Mg3Pd2Al7 (R-3m) was studied in DFT-r2SCAN, where its plasma frequency equals 4.97 eV, its rms Fermi velocity equals 6.56 ×10⁵ m/s, its resistivity times mean free path equals 14.0 ×10⁻¹⁶ Ω m², its lowest plasma frequency equals 3.54 eV, its highest plasma frequency equals 5.55 eV and its resistivity times mean free path along best axis equals 11.5 ×10⁻¹⁶ Ω m².
YAu (Cmcm) was studied in DFT-r2SCAN, where its states at Fermi level with spin-orbit coupling equals 0.68 per eV per atom.